Relaxed structures from a DFT study of Te on Si's site at the 90° Shockley partial in Si (Fd-3m)

They can include metastable forms and reference structures, such as a clean host or a free molecule. Learned potentials proposed many of the starting structures, and made any amorphous part.

The defect in the dipole's cell (Si575Te, charge -2), relaxed in r2SCAN:
576
Lattice="18.8433 -18.9121 -0.0004 21.0148 18.9121 -0.0003 0 0 15.3992" pbc="T T T"
Si 16.46 -12.989 0.04
Si 23.086 -12.987 0.045
Si 18.673 -12.201 0.036
Si 25.259 -12.15 0.04
Si 11.93 -9.85 0.03
Si 18.635 -9.843 -0.001
Si 14.164 -9.051 -0.002
Si 7.479 -6.653 0.05
Si 9.707 -5.786 0.047
Si 30.727 5.798 0.038
Si 32.953 6.665 0.043
Si 26.262 9.068 0.003
Si 21.792 9.853 0
Si 28.5 9.863 0.031
Si 15.171 12.165 0.023
Si 21.757 12.213 0.034
Si 17.346 12.998 0.03
Si 23.972 13.002 0.045
Si 21.013 -16.15 0.094
Si 16.564 -15.348 0.075
Si 9.699 -3.371 0.068
Si 31.841 -2.937 0.065
Si 5.072 -2.746 0.104
Si 37.987 -0.389 0.146
Si 35.371 2.758 0.081
Si 8.654 2.901 0.13
Si 30.739 3.384 0.051
Si 4.345 3.571 0.099
Si 17.252 15.35 0.075
Si 23.875 15.362 0.084
Si 19.428 16.161 0.081
Si 2.49 0.405 0.178
Si 35.747 0.406 0.183
Si 31.527 -0.643 0.349
Si 4.745 -0.389 0.254
Si 9.095 0.622 0.532
Si 11.364 0.628 1.43
Si 29.403 -0.597 1.452
Si 15.744 -0.403 1.698
Si 24.607 0.407 1.731
Si 19.876 -3.553 1.839
Si 13.147 -3.478 1.827
Si 26.46 -3.535 1.824
Si 28.69 -2.83 1.793
Si 15.441 -2.746 1.826
Si 22.103 -2.742 1.834
Si 22.365 -0.392 1.781
Si 17.998 0.391 1.767
Si 18.298 2.737 1.826
Si 11.784 2.91 1.787
Si 20.531 3.549 1.843
Si 27.271 3.522 1.826
Si 14.001 3.593 1.808
Si 14.061 5.933 1.846
Si 15.288 -9.845 1.927
Si 21.946 -9.839 1.922
Si 28.52 -9.789 1.871
Si 17.516 -9.062 1.918
Si 24.143 -9.023 1.913
Si 30.734 -6.775 1.864
Si 17.544 -6.701 1.88
Si 24.164 -6.676 1.879
Si 13.081 -5.856 1.88
Si 19.771 -5.909 1.874
Si 26.372 -5.885 1.862
Si 24.982 2.746 1.863
Si 20.643 5.907 1.875
Si 27.344 5.892 1.89
Si 16.268 6.7 1.87
Si 22.873 6.704 1.887
Si 9.69 6.806 1.865
Si 16.287 9.044 1.905
Si 22.906 9.067 1.921
Si 11.905 9.819 1.868
Si 18.483 9.852 1.916
Si 25.136 9.855 1.932
Si 17.699 -16.142 2.01
Si 19.896 -15.348 2.011
Si 13.094 -13.023 1.971
Si 19.789 -12.992 1.968
Si 15.317 -12.214 1.96
Si 21.986 -12.194 1.963
Si 10.817 -9.021 1.956
Si 10.828 -6.62 1.959
Si 32.921 -5.983 1.957
Si 6.323 -5.883 1.98
Si 32.87 -3.657 2.014
Si 6.25 -3.511 2.017
Si 35.001 -2.757 2.005
Si 8.471 -2.646 2.029
Si 31.971 2.639 1.985
Si 5.444 2.772 2.035
Si 34.184 3.516 1.994
Si 7.573 3.665 2.042
Si 7.511 5.998 1.971
Si 29.605 6.639 1.951
Si 29.616 9.039 1.956
Si 18.444 12.206 1.953
Si 25.111 12.224 1.965
Si 20.642 13.004 1.964
Si 20.539 15.359 2.004
Si 22.736 16.154 2.016
Si 1.421 -0.397 2.097
Si 34.705 -0.4 2.127
Si 39.031 0.41 2.082
Si 5.812 0.424 2.205
Si 32.445 0.308 2.251
Si 8.092 -0.308 2.391
Si 12.38 -0.306 3.425
Te 27.746 0.357 3.487
Si 14.671 0.402 3.598
Si 29.639 -3.735 3.739
Si 12.027 -2.647 3.743
Si 19.063 -0.409 3.702
Si 21.3 0.413 3.714
Si 15.01 2.745 3.724
Si 10.782 3.76 3.738
Si 18.624 -9.855 3.849
Si 25.221 -9.819 3.843
Si 20.835 -9.064 3.842
Si 14.167 -9.047 3.847
Si 27.417 -9.04 3.798
Si 14.193 -6.671 3.81
Si 20.85 -6.714 3.805
Si 27.414 -6.718 3.785
Si 29.633 -6.041 3.78
Si 16.44 -5.907 3.8
Si 23.057 -5.919 3.799
Si 23.13 -3.577 3.767
Si 16.541 -3.548 3.757
Si 18.792 -2.758 3.76
Si 25.346 -2.823 3.755
Si 25.309 -0.5 3.755
Si 21.613 2.758 3.766
Si 28.424 2.912 3.802
Si 17.233 3.534 3.753
Si 23.864 3.56 3.775
Si 17.336 5.891 3.79
Si 23.979 5.919 3.809
Si 10.785 6.066 3.777
Si 13.005 6.741 3.776
Si 19.55 6.697 3.803
Si 26.226 6.694 3.82
Si 13.004 9.062 3.793
Si 19.579 9.056 3.837
Si 15.204 9.833 3.835
Si 21.793 9.853 3.849
Si 21.011 -16.151 3.945
Si 16.554 -15.354 3.928
Si 16.452 -12.997 3.891
Si 23.084 -12.989 3.895
Si 18.665 -12.211 3.887
Si 25.256 -12.153 3.889
Si 11.934 -9.843 3.879
Si 7.481 -6.653 3.899
Si 9.708 -5.786 3.896
Si 9.701 -3.371 3.917
Si 31.762 -2.858 3.924
Si 35.359 2.751 3.934
Si 30.782 3.404 3.899
Si 4.344 3.57 3.949
Si 30.732 5.817 3.886
Si 32.959 6.676 3.89
Si 26.262 9.069 3.854
Si 28.5 9.862 3.881
Si 15.169 12.166 3.877
Si 21.758 12.212 3.884
Si 17.344 13.001 3.882
Si 23.973 13.002 3.895
Si 17.246 15.353 3.925
Si 23.875 15.362 3.935
Si 19.423 16.161 3.935
Si 5.072 -2.746 3.954
Si 37.965 -0.392 4.016
Si 2.488 0.404 4.032
Si 8.654 2.901 3.98
Si 31.251 -0.565 4.131
Si 4.745 -0.39 4.105
Si 35.715 0.4 4.06
Si 9.098 0.623 4.382
Si 11.367 0.627 5.279
Si 29.08 -0.589 5.448
Si 28.607 -2.889 5.635
Si 15.741 -0.404 5.55
Si 17.994 0.389 5.622
Si 11.786 2.91 5.636
Si 28.519 -9.791 5.719
Si 30.732 -6.782 5.709
Si 17.54 -6.704 5.731
Si 24.142 -6.697 5.73
Si 13.081 -5.857 5.73
Si 19.766 -5.913 5.727
Si 26.349 -5.927 5.71
Si 19.867 -3.557 5.693
Si 26.396 -3.589 5.694
Si 13.147 -3.479 5.676
Si 15.441 -2.747 5.676
Si 22.091 -2.745 5.693
Si 22.295 -0.391 5.672
Si 24.498 0.443 5.699
Si 18.296 2.735 5.676
Si 24.955 2.767 5.7
Si 20.528 3.549 5.693
Si 27.242 3.544 5.74
Si 14.002 3.592 5.657
Si 14.061 5.932 5.696
Si 20.642 5.907 5.725
Si 16.269 6.698 5.719
Si 22.872 6.706 5.738
Si 9.69 6.804 5.714
Si 11.905 9.814 5.716
Si 13.085 -13.025 5.821
Si 19.784 -12.997 5.818
Si 15.311 -12.218 5.81
Si 21.981 -12.201 5.814
Si 15.284 -9.848 5.777
Si 21.937 -9.848 5.772
Si 17.513 -9.065 5.769
Si 10.815 -9.022 5.805
Si 24.133 -9.039 5.765
Si 10.827 -6.621 5.809
Si 32.908 -5.963 5.795
Si 6.325 -5.883 5.829
Si 32.842 -3.625 5.844
Si 34.175 3.513 5.848
Si 27.331 5.906 5.753
Si 7.511 5.997 5.82
Si 29.599 6.635 5.805
Si 16.287 9.042 5.754
Si 29.615 9.036 5.806
Si 22.907 9.067 5.77
Si 18.483 9.852 5.766
Si 25.137 9.856 5.784
Si 18.443 12.207 5.802
Si 25.112 12.224 5.815
Si 20.642 13.003 5.814
Si 17.695 -16.146 5.861
Si 19.893 -15.352 5.862
Si 6.253 -3.511 5.866
Si 34.982 -2.756 5.853
Si 8.473 -2.646 5.878
Si 39.025 0.407 5.939
Si 31.954 2.643 5.86
Si 5.445 2.771 5.884
Si 7.573 3.665 5.892
Si 20.538 15.359 5.854
Si 22.735 16.153 5.867
Si 1.419 -0.399 5.951
Si 34.591 -0.412 5.974
Si 32.276 0.278 6.064
Si 5.815 0.424 6.053
Si 8.094 -0.308 6.24
Si 12.38 -0.307 7.276
Si 27.93 0.342 7.331
Si 25.666 -0.393 7.522
Si 14.672 0.402 7.452
Si 27.417 -9.047 7.649
Si 27.412 -6.727 7.636
Si 29.631 -6.046 7.621
Si 29.627 -3.74 7.581
Si 16.535 -3.552 7.61
Si 23.164 -3.537 7.618
Si 18.787 -2.761 7.616
Si 25.379 -2.739 7.604
Si 12.026 -2.648 7.593
Si 19.037 -0.411 7.571
Si 21.263 0.414 7.598
Si 15.01 2.744 7.575
Si 28.38 2.67 7.62
Si 21.607 2.758 7.62
Si 17.233 3.531 7.603
Si 23.862 3.562 7.632
Si 10.782 3.76 7.587
Si 17.336 5.887 7.638
Si 10.785 6.066 7.627
Si 13.006 6.741 7.625
Si 13.003 9.063 7.643
Si 16.451 -12.995 7.741
Si 23.084 -12.991 7.745
Si 18.666 -12.208 7.737
Si 25.256 -12.156 7.74
Si 11.925 -9.854 7.728
Si 18.628 -9.849 7.699
Si 25.22 -9.822 7.694
Si 14.16 -9.055 7.698
Si 20.841 -9.054 7.693
Si 7.481 -6.653 7.749
Si 14.188 -6.676 7.66
Si 20.864 -6.698 7.656
Si 16.436 -5.911 7.651
Si 23.074 -5.891 7.65
Si 9.708 -5.786 7.746
Si 30.719 3.374 7.749
Si 30.714 5.792 7.739
Si 23.975 5.92 7.662
Si 19.55 6.696 7.653
Si 26.221 6.704 7.682
Si 32.943 6.66 7.741
Si 19.579 9.055 7.686
Si 26.26 9.077 7.71
Si 15.2 9.839 7.678
Si 21.793 9.851 7.699
Si 28.5 9.863 7.731
Si 15.163 12.176 7.714
Si 21.76 12.211 7.733
Si 17.34 13.003 7.729
Si 23.974 13.001 7.745
Si 21.013 -16.152 7.794
Si 16.551 -15.354 7.777
Si 9.701 -3.371 7.768
Si 31.758 -2.878 7.789
Si 5.074 -2.746 7.803
Si 35.353 2.752 7.783
Si 8.655 2.901 7.829
Si 4.345 3.569 7.799
Si 17.238 15.356 7.772
Si 23.878 15.36 7.783
Si 19.417 16.161 7.782
Si 37.93 -0.395 7.855
Si 2.497 0.404 7.878
Si 35.659 0.392 7.892
Si 4.751 -0.39 7.953
Si 31.279 -0.595 8.112
Si 9.098 0.622 8.231
Si 29.032 -0.599 9.139
Si 11.365 0.629 9.129
Si 15.735 -0.402 9.41
Si 26.414 -3.576 9.526
Si 13.145 -3.479 9.528
Si 19.879 -3.548 9.544
Si 28.63 -2.886 9.486
Si 15.44 -2.747 9.529
Si 22.109 -2.734 9.542
Si 22.378 -0.385 9.496
Si 17.986 0.391 9.488
Si 24.626 0.416 9.47
Si 18.294 2.738 9.53
Si 24.966 2.756 9.548
Si 11.785 2.911 9.487
Si 14.002 3.593 9.507
Si 20.527 3.55 9.548
Si 14.061 5.933 9.545
Si 15.286 -9.845 9.627
Si 21.941 -9.843 9.622
Si 28.519 -9.793 9.571
Si 17.516 -9.061 9.619
Si 24.136 -9.033 9.614
Si 30.73 -6.778 9.558
Si 17.546 -6.699 9.581
Si 24.151 -6.689 9.578
Si 32.913 -5.978 9.646
Si 13.079 -5.858 9.581
Si 19.775 -5.905 9.577
Si 26.357 -5.916 9.557
Si 27.262 3.495 9.552
Si 20.639 5.908 9.578
Si 27.337 5.873 9.593
Si 16.269 6.697 9.564
Si 22.87 6.705 9.592
Si 9.69 6.803 9.564
Si 16.288 9.041 9.595
Si 22.905 9.067 9.623
Si 11.903 9.816 9.565
Si 18.484 9.851 9.613
Si 25.134 9.858 9.638
Si 18.445 12.206 9.647
Si 17.698 -16.143 9.707
Si 19.895 -15.35 9.71
Si 13.086 -13.022 9.671
Si 19.787 -12.994 9.667
Si 15.313 -12.215 9.66
Si 21.984 -12.197 9.663
Si 10.813 -9.026 9.656
Si 10.826 -6.623 9.659
Si 6.324 -5.884 9.679
Si 32.848 -3.645 9.701
Si 6.252 -3.512 9.716
Si 34.983 -2.76 9.706
Si 8.472 -2.647 9.728
Si 31.949 2.654 9.705
Si 5.446 2.771 9.734
Si 34.174 3.517 9.697
Si 7.574 3.665 9.741
Si 7.511 5.997 9.671
Si 29.596 6.63 9.655
Si 29.611 9.033 9.656
Si 25.111 12.225 9.667
Si 20.643 13.002 9.66
Si 20.541 15.358 9.697
Si 22.737 16.153 9.711
Si 1.419 -0.399 9.787
Si 34.606 -0.413 9.85
Si 39.025 0.409 9.765
Si 5.818 0.424 9.902
Si 32.308 0.304 9.995
Si 8.096 -0.308 10.09
Si 12.372 -0.306 11.128
Si 28.043 0.317 11.169
Si 14.66 0.403 11.304
Si 29.64 -3.732 11.437
Si 25.412 -2.729 11.448
Si 12.023 -2.648 11.444
Si 19.079 -0.406 11.414
Si 25.745 -0.385 11.351
Si 21.332 0.408 11.433
Si 15.006 2.746 11.426
Si 10.781 3.76 11.438
Si 18.634 -9.843 11.548
Si 25.223 -9.818 11.543
Si 14.164 -9.052 11.548
Si 20.847 -9.047 11.542
Si 27.42 -9.04 11.499
Si 14.192 -6.673 11.511
Si 20.874 -6.689 11.506
Si 27.417 -6.718 11.485
Si 29.637 -6.039 11.474
Si 16.442 -5.907 11.501
Si 23.087 -5.88 11.5
Si 16.543 -3.546 11.46
Si 23.189 -3.524 11.467
Si 18.799 -2.755 11.466
Si 28.395 2.661 11.461
Si 21.617 2.758 11.47
Si 17.23 3.536 11.455
Si 23.874 3.551 11.481
Si 17.333 5.893 11.489
Si 23.978 5.913 11.513
Si 10.784 6.066 11.478
Si 13.005 6.741 11.474
Si 19.547 6.698 11.505
Si 26.23 6.682 11.524
Si 13.003 9.063 11.491
Si 19.577 9.056 11.536
Si 15.206 9.824 11.523
Si 21.014 -16.15 11.642
Si 16.559 -15.349 11.625
Si 16.457 -12.99 11.589
Si 23.086 -12.989 11.594
Si 18.671 -12.202 11.586
Si 25.258 -12.152 11.589
Si 11.927 -9.851 11.579
Si 7.478 -6.655 11.6
Si 9.706 -5.788 11.596
Si 9.698 -3.373 11.618
Si 31.78 -2.892 11.647
Si 35.363 2.758 11.63
Si 30.729 3.381 11.602
Si 4.346 3.571 11.647
Si 30.719 5.797 11.59
Si 32.948 6.663 11.592
Si 26.26 9.061 11.556
Si 21.792 9.851 11.551
Si 28.497 9.859 11.581
Si 15.176 12.154 11.557
Si 21.758 12.211 11.583
Si 17.347 12.997 11.576
Si 23.972 13.004 11.595
Si 17.253 15.35 11.616
Si 23.876 15.362 11.632
Si 19.429 16.16 11.626
Si 5.073 -2.746 11.652
Si 37.97 -0.392 11.694
Si 2.493 0.405 11.72
Si 35.721 0.404 11.73
Si 8.653 2.901 11.68
Si 4.748 -0.39 11.798
Si 31.335 -0.61 12.014
Si 9.095 0.623 12.084
Si 29.085 -0.59 13.033
Si 11.361 0.628 12.982
Si 15.739 -0.401 13.25
Si 28.656 -2.877 13.349
Si 22.431 -0.386 13.349
Si 17.994 0.392 13.32
Si 24.706 0.406 13.325
Si 11.784 2.911 13.337
Si 28.519 -9.788 13.422
Si 30.735 -6.778 13.409
Si 17.552 -6.695 13.431
Si 24.159 -6.681 13.429
Si 13.08 -5.857 13.43
Si 19.782 -5.901 13.427
Si 26.366 -5.905 13.409
Si 26.435 -3.564 13.379
Si 13.145 -3.478 13.377
Si 19.891 -3.544 13.393
Si 15.44 -2.746 13.376
Si 22.125 -2.731 13.391
Si 18.296 2.739 13.378
Si 24.987 2.753 13.4
Si 20.533 3.549 13.397
Si 27.281 3.485 13.404
Si 13.999 3.595 13.358
Si 14.059 5.935 13.396
Si 20.641 5.908 13.427
Si 27.346 5.864 13.443
Si 16.267 6.7 13.418
Si 22.873 6.7 13.442
Si 9.689 6.806 13.415
Si 11.905 9.817 13.415
Si 13.096 -13.015 13.52
Si 19.79 -12.992 13.517
Si 15.32 -12.209 13.51
Si 21.987 -12.194 13.513
Si 15.291 -9.84 13.477
Si 21.945 -9.839 13.472
Si 17.521 -9.057 13.469
Si 10.814 -9.025 13.506
Si 24.141 -9.027 13.464
Si 10.826 -6.622 13.509
Si 32.93 -6.007 13.486
Si 6.322 -5.884 13.529
Si 32.891 -3.687 13.531
Si 35.008 -2.765 13.548
Si 34.19 3.527 13.547
Si 7.511 5.998 13.521
Si 29.6 6.633 13.506
Si 16.286 9.044 13.452
Si 29.613 9.034 13.506
Si 22.905 9.064 13.472
Si 18.483 9.852 13.464
Si 25.134 9.855 13.482
Si 18.445 12.206 13.499
Si 25.11 12.224 13.515
Si 20.643 13.003 13.511
Si 20.541 15.358 13.549
Si 17.703 -16.141 13.556
Si 19.898 -15.347 13.559
Si 6.25 -3.511 13.566
Si 8.47 -2.647 13.578
Si 1.429 -0.396 13.637
Si 39.043 0.413 13.616
Si 31.972 2.663 13.552
Si 5.444 2.772 13.584
Si 7.573 3.666 13.592
Si 22.737 16.154 13.563
Si 34.689 -0.409 13.674
Si 32.436 0.33 13.806
Si 5.81 0.424 13.752
Si 8.089 -0.309 13.94
Si 12.377 -0.306 14.975
Si 28.136 0.3 15.096
Si 14.669 0.403 15.15
Si 19.068 -0.408 15.247
Si 25.806 -0.394 15.238
Si 27.424 -6.708 15.339
Si 29.646 -6.031 15.327
Si 16.44 -5.908 15.349
Si 29.673 -3.721 15.292
Si 16.541 -3.547 15.307
Si 23.193 -3.524 15.319
Si 18.795 -2.757 15.309
Si 25.417 -2.726 15.3
Si 12.024 -2.648 15.293
Si 21.313 0.408 15.255
Si 15.008 2.746 15.274
Si 28.417 2.658 15.319
Si 21.622 2.755 15.319
Si 17.231 3.536 15.304
Si 23.884 3.545 15.331
Si 10.781 3.761 15.288
Si 17.334 5.892 15.34
Si 10.784 6.067 15.327
Si 13.004 6.744 15.326
Si 13.003 9.066 15.343
Si 25.226 -9.815 15.393
Si 20.848 -9.047 15.392
Si 27.422 -9.032 15.35
Si 14.191 -6.672 15.359
Si 20.876 -6.69 15.356
Si 23.089 -5.879 15.35
Si 23.983 5.909 15.363
Si 19.549 6.698 15.354
Si 26.23 6.69 15.365
Si 19.577 9.056 15.387
Si 15.204 9.832 15.382
